a-SiO2/a-HfO2 interface with Al–Nb oxide interlayer (cation ratio 50:50) by DFT (r2SCAN) (remark: a learned potential made the glass) => added thickness 2.68 Å, formation energy per cation from the crystalline oxide 0.207 eV
a-SiO2/a-HfO2 interface with Ti–Ta oxide interlayer (cation ratio 75:25) by DFT (r2SCAN) (remark: a learned potential made the glass) => added thickness 2.68 Å, formation energy per cation from the crystalline oxide 0.156 eV